First-principles data

Crystal & Symmetry & System & Functional & Remark & Result & observed \\
\hline
Sr2ScTaO6 & Amm2 & - & vdW-DF & doubtful & hole effective mass (harmonic mean over directions) 1.504 m₀ & - \\
vacancy-ordered double perovskite Cs2PtCl6 & - & -1.5% biaxial strain in the (001) plane & DFT-PBEsol & - & hole effective mass (harmonic mean over directions) 3.040 m₀; strain energy 1.106 meV per atom; mean in-plane stress (negative in compression) -0.336 GPa & - \\
AgCuHgI4 & P222, orthorhombic & - & GFN1-xTB (tight binding) & - & hole effective mass (harmonic mean over directions) 1.568 m₀; modulus of rigidity (Hill average) 8.64 GPa; modulus of elasticity (Hill average) 22.23 GPa; isotropic Poisson ratio (VRH) 0.287; longitudinal wave velocity of the polycrystalline aggregate 2.242 km/s & - \\
LiAgTa2O6 & R3 & - & DFT-PBE & doubtful & hole effective mass (harmonic mean over directions) 2.030 m₀ & - \\
NaCuCl2 & P3m1, trigonal & - & PBE+SOC & doubtful & hole effective mass (harmonic mean over directions) 1.476 m₀ & - \\
MgZnSn2O6 & R3, rhombohedral & +2.4% biaxial strain in the (0001) plane & PBE+D3 & - & hole effective mass (harmonic mean over directions) 2.081 m₀; strain energy 13.47 meV per atom; mean in-plane stress (negative in compression) 7.363 GPa & - \\
ScAlN2 & Cm, monoclinic & -0.5% biaxial strain in the (010) plane & DFT-PBEsol & - & hole effective mass (harmonic mean over directions) 2.894 m₀ & - \\
rocksalt LiCl & - & +4.5% biaxial strain in the (110) plane & PBE+D4 & doubtful & hole effective mass (harmonic mean over directions) 1.157 m₀ & - \\
ZrBr4 & P2/c & +3% biaxial strain in the (001) plane, other dimensions held & rev-vdW-DF2 & doubtful & hole effective mass (harmonic mean over directions) 1.694 m₀ & - \\
SiGe & Pmm2 & -1.5% biaxial strain in the (001) plane & DFT-PBE & doubtful: the gap is so narrow that the bands may be inverted & hole effective mass (harmonic mean over directions) 0.138 m₀ & - \\
NaLiBi2F12 & R-3m & - & DFT-PBE & doubtful & hole effective mass (harmonic mean over directions) 4.387 m₀ & - \\
LiAlS2 & P3m1, trigonal & - & mBJ & doubtful & hole effective mass (harmonic mean over directions) 1.163 m₀ & - \\
CdZnTe2 & P-4m2, tetragonal & -0.8% uniaxial strain along [001] & DFT-PBE & - & hole effective mass (harmonic mean over directions) 0.155 m₀; strain energy 0.252 meV per atom; uniaxial normal stress (compression negative) -0.239 GPa & - \\
ilmenite-type LiNbO3 & R-3 & +2.4% biaxial strain in the (10-10) plane & DFT-PBEsol & doubtful & hole effective mass (harmonic mean over directions) 1.808 m₀ & - \\
Al2AsSb & P-4m2, tetragonal & +3% biaxial strain in the (001) plane & revPBE & - & hole effective mass (harmonic mean over directions) 0.141 m₀; strain energy 13.11 meV per atom; mean in-plane stress (negative in compression) 2.480 GPa & - \\
PbHfO3 & Amm2, orthorhombic & +1.2% biaxial strain in the (100) plane & GLLB-SC & - & hole effective mass (harmonic mean over directions) 0.671 m₀ & - \\
Sc3YGa2N6 & Cm, monoclinic & on the lattice of Sc3YAl2N6 & DFT-PBE & - & hole effective mass (harmonic mean over directions) 0.657 m₀ & - \\
Mg2SnSiN4 & I-4, tetragonal & - & TPSS & - & hole effective mass (harmonic mean over directions) 1.074 m₀ & - \\
Na3V6N11 & P4bm, tetragonal & -3% uniaxial strain along [100], other dimensions held & DFT-PBEsol & - & hole effective mass (harmonic mean over directions) 1.595 m₀; strain energy 3.884 meV per atom; uniaxial normal stress (compression negative) -2.963 GPa & - \\
Ca3PI3 & Pm-3m, cubic & - & rSCAN & - & hole effective mass (harmonic mean over directions) 0.434 m₀ & - \\
TiO2 & P3221, trigonal & +1.6% biaxial strain in the (0001) plane & DFT-PBEsol & doubtful & hole effective mass (harmonic mean over directions) 1.529 m₀ & unstrained TiO2 (anatase, I41/amd): hole mass = 0.8 m_e (298 K) \\
Al2BN3 & P3m1 & at 4 GPa & DFT-PBEsol & - & hole effective mass (harmonic mean over directions) 0.851 m₀ & - \\
ScPb2SbO6 & Imm2, orthorhombic & - & DFT-PBE & - & hole effective mass (harmonic mean over directions) 0.734 m₀ & - \\
CuBiSCl2 & Cmcm & -1% uniaxial strain along [100] & PBE+D3(BJ) & doubtful & hole effective mass (harmonic mean over directions) 1.132 m₀ & - \\